formula; symmetry; case; theory; ΔE_f [eV]
intermetallic CaNiGa6; P4/mmm, No. 123; neutral missing Ga atom (5-fold site), 32-atom cell, from the pure elements; GGA-PBEsol; 0.75
Nb5MoSn2; P-4m2; neutral Nb vacancy (site 1 of 2), 32-atom cell, from the pure elements; MACE-MPA-0 (machine-learned potential); 2.43